Simulation summary

Within r²SCAN+rVV10, a top Zr atom (originally bonded to 6 F; already out on the surface, 6.4 Å from its lattice site) carrying 1 NMe2 (the surface has 1 F fewer) on fluorinated monoclinic ZrO2(-111), with 18.0 F per nm² (in a rebuilt form of the surface, 1.33 nm² cell) (remark: includes a rearrangement of the surface; the surface has many rebuilt forms, and lower ones may exist; the surface is metastable, as it has a lower form) is found to have a q_Bader(Zr) of 2.67 e, a Q_Bader(ligands, total) of -0.40 e, an outward movement of the Zr atom of -0.50 Å, a shortest Zr–surface bond length of 2.12 Å and a number of remaining Zr–surface bonds of 4.